Calculated properties

compound; space group; system; functional; strain normal to the (0001) plane [%]
TiCoGe; P-62m; +0.8% isotropic strain within the (0001) plane; DFT-PBEsol; -0.931